GeSi11 in Cm (+3.6% biaxial strain in the (001) plane, other dimensions held) was studied in GFN1-xTB (tight binding), where its directionally averaged hole effective mass (harmonic mean) equals 0.293 mₑ, its strain energy equals 29.71 meV/atom and its direction-averaged in-plane stress σ_ip (positive for tension) equals 5.224 GPa. Within LDA, orthorhombic Al₄GaInAs₆ in #21 is found to have a directionally averaged hole effective mass (harmonic mean) of 0.169 mₑ. rhombohedral Ti₂BiNaO₆ in #146 (at 4 GPa) was studied in LDA, where its directionally averaged hole effective mass (harmonic mean) equals 1.695 mₑ. Within WC, tetragonal HfZrPb₂O₆ in #107 is found to have a directionally averaged hole effective mass (harmonic mean) of 0.564 mₑ. An ultrathin sheet of BiSbSe₃ (-1.2% biaxial strain in its plane) was studied in PBE (remark: doubtful), where its directionally averaged hole effective mass (harmonic mean) equals 1.179 mₑ. rhombohedral NbTaLi₂O₆ in #146 (+1.5% shear strain between [1-100] and [11-20]) was studied in PBE, where its directionally averaged hole effective mass (harmonic mean) equals 1.978 mₑ. MgZnHf2O6 in R3 was studied in PBEsol (remark: doubtful), where its directionally averaged hole effective mass (harmonic mean) equals 2.120 mₑ. Within PBEsol, orthorhombic SbInS₂Te in #44 (remark: doubtful: the gap is so narrow that the bands may be inverted) is found to have a directionally averaged hole effective mass (harmonic mean) of 0.667 mₑ. Within rVV10, perovskite TaKO₃ (-4.5% uniaxial strain along [111], other dimensions held) (remark: doubtful) is found to have a directionally averaged hole effective mass (harmonic mean) of 1.484 mₑ. Zr2TiSiO8 in Cmmm (-3% uniaxial strain along [100]) was studied in PBEsol, where its directionally averaged hole effective mass (harmonic mean) equals 1.892 mₑ. Rb2CdSe2O6 in R-3m was studied in PW91 (remark: doubtful), where its directionally averaged hole effective mass (harmonic mean) equals 7.204 mₑ. Within PBE+D3(BJ), rhombohedral GeC in #166 (at 6 GPa) (remark: doubtful: the gap is so narrow that the bands may be inverted) is found to have a directionally averaged hole effective mass (harmonic mean) of 0.742 mₑ. Within r²SCAN, monoclinic ScLuSi₂O₇ in #12 (C2 order with 67% unlike pairs) (remark: doubtful) is found to have a directionally averaged hole effective mass (harmonic mean) of 3.134 mₑ. Within RPBE, hexagonal InBe₂N₂Cl in #187 (remark: doubtful) is found to have a directionally averaged hole effective mass (harmonic mean) of 0.898 mₑ. monoclinic ordered In₀.₅Ga₀.₅N in #8 (-0.5% uniaxial strain along [010]) was studied in GLLB-SC, where its directionally averaged hole effective mass (harmonic mean) equals 0.313 mₑ. trigonal ScLuO₃ in #156 was studied in PBE, where its directionally averaged hole effective mass (harmonic mean) equals 0.810 mₑ. Within PBE, PbMgSSe in Pmm2 (remark: doubtful) is found to have a directionally averaged hole effective mass (harmonic mean) of 0.546 mₑ. Within r²SCAN, half-Heusler ScNiBi in F-43m (remark: doubtful: the gap is so narrow that the bands may be inverted) is found to have a directionally averaged hole effective mass (harmonic mean) of 0.257 mₑ. Within PBEsol, rhombohedral GaBi₂ScO₆ in #146 (on the lattice of ScBi2AlO6) (remark: doubtful) is found to have a directionally averaged hole effective mass (harmonic mean) of 4.114 mₑ. YScAlN3 in P3m1 was studied in PBE (remark: doubtful: the gap is so narrow that the bands may be inverted), where its directionally averaged hole effective mass (harmonic mean) equals 0.427 mₑ. orthorhombic Ga₂LiNaSe₄ in #20 (+0.5% uniaxial strain along [010]) was studied in r2SCAN+D3(BJ)-ATM, where its directionally averaged hole effective mass (harmonic mean) equals 0.864 mₑ. tetragonal ordered Cd₀.₂Zn₀.₈Se in #119 was studied in PBE, where its directionally averaged hole effective mass (harmonic mean) equals 0.201 mₑ. rhombohedral Li₂Na₂OSe in #160 was studied in r²SCAN (remark: doubtful), where its directionally averaged hole effective mass (harmonic mean) equals 0.773 mₑ. Within r2SCAN+D4, zinc-blende GaN in #216 (+1% biaxial strain in the (110) plane) is found to have a directionally averaged hole effective mass (harmonic mean) of 0.377 mₑ, a strain energy of 2.940 meV/atom and a direction-averaged in-plane stress σ_ip (positive for tension) of 4.253 GPa. Experiment gives unstrained GaN (hexagonal, P63mc) a hole mass of 0.8 m_e (300 K).